compound, case, functional, remark, result
(001)-oriented fluorinated monoclinic HfO2 with 7.6 bridging F per nm², "recoil ejection of O from the surface, PKA: O, 2 O-Hf bonds to the surface, depth 0.21 Å below the highest atom, polar angle 50° from the outward normal, random unblocked azimuth, 1.06 nm² cell, 0 K", HSE06 on r²SCAN geometries, not checked against measurements, single-point removal energy of neutral O with no geometry optimization 9.47 eV
"Si(111), with one H on each top Si atom, then modified (added HCl: 3.5 per nm²)", "recoil ejection of Cl from the surface, kick along the outward normal to the Cl atom, which has 1 Cl-Si bond to the surface and is outermost, 1.15 nm² cell at 0 K", r²SCAN+rVV10 on r²SCAN geometries, the same calculation in r2SCAN missed its lab check on differences between elements' cohesive energies, single-point removal energy of neutral Cl with no geometry optimization 4.49 eV
surface obtained by adding 4.6 H atoms per nm² to bare Cu(111), "recoil ejection of Cu from the surface, kick along the outward normal to Cu, 9 Cu-Cu and 2 Cu-H bonds to the surface, 0.91 Å below the highest atom, 0.66 nm² cell at 0 K", PBEsol on r²SCAN geometries, the same calculation in r2SCAN missed its lab check on differences between elements' cohesive energies, single-point removal energy of neutral Cu with no geometry optimization 5.26 eV
"amorphous Si3N4 bearing NH2 and NH, reconstructed and then loaded with 6.9 HCl per square nanometre", "recoil ejection of SiCl2 from the surface, outward momentum normal to the surface imparted to the entire SiCl2 moiety, attached via 2 Si–N bonds with its Si lying 4.09 Å beneath the topmost atom, 1.16 nm² simulation cell, 0 K", PBEsol on r²SCAN geometries, not checked against measurements; a learned potential made the glass, energy to remove a neutral SiCl2 fragment to infinity without any relaxation 8.46 eV